Simulation summary

r²SCAN+rVV10 predicts that the reaction O-WF5* + H2Se → O-WF4(SeH)* + HF (co-reactant's ligand exchange; following O-H* + WF6 → O-WF5* + HF; the grafted W is bonded to one O of the surface) on (101) surface of α-cristobalite SiO₂ with 4.9 Q³ silanols per nm² (1.63 nm² surface cell) (remark: not checked against measurements) has a reactant E_ad (negative for exothermic adsorption) of -0.41 eV, a reaction energy with reactants and products at infinite separation of 0.66 eV, an E(separated products) − E(separated reactants) at the best site found of 0.49 eV, a relative energy of the adsorbed product state before desorption (separated reactants = 0) of 0.10 eV and an E_des of the gas-phase product of 0.56 eV.
HSE06-D3(BJ)//r²SCAN+rVV10 with a ωB97M-V cluster correction predicts that the reaction Si-H* + SiH(NMe2)3 → Si-SiH(NMe2)2* + HNMe2 (ligand exchange on a hydrogen-ended surface) on Si(111), with one H on each top Si atom (1.15 nm² cell) (remark: not checked against measurements) has a reactant E_ad (negative for exothermic adsorption) of -0.63 eV, a reaction energy with reactants and products at infinite separation of 0.26 eV, a relative energy of the adsorbed product state before desorption (separated reactants = 0) of -0.16 eV and an E_des of the gas-phase product of 0.42 eV.